WC predicts that LiYSe2 (I41/amd) (remark: doubtful: it includes the strain energy of another functional's geometry) has an E_f of -1.72 eV atom⁻¹.